Calculated properties

According to DFT (PBEsol), zinc silicon nitride (P3m1, no. 156) (P = 1.5 GPa) has a lowest optical phonon at the zone centre (negative if imaginary) of 161.3 cm⁻¹, a mean lattice thermal conductivity at 300 K of 66.65 W/(m K), a lattice thermal conductivity across the c axis at 300 K of 73.36 W/(m K), a lattice thermal conductivity along the c axis at 300 K of 53.24 W/(m K) and a mean lattice thermal conductivity at 300 K with a single isotope of each element of 77.64 W/(m K).

According to DFT-LDA, cubic magnesium germanide has a lowest optical phonon at the zone centre (negative if imaginary) of 221.6 cm⁻¹.

At the DFT (PBEsol) level, vacancy-ordered double perovskite cesium hexachlorostannate shows a lowest optical phonon at the zone centre (negative if imaginary) of 46.23 cm⁻¹.

According to GFN1-xTB (tight binding), hcp ruthenium (P63/mmc, no. 194) (P = 6 GPa) has a lowest optical phonon at the zone centre (negative if imaginary) of 166.9 cm⁻¹.